* La6Sc2SO in Fm-3m: DFT-r2SCAN (remark: doubtful: the cell and its end members may not have kept one structure) ΔE_mix vs. Pm-3m La3ScO and Pm-3m La3ScS -8.519 meV per atom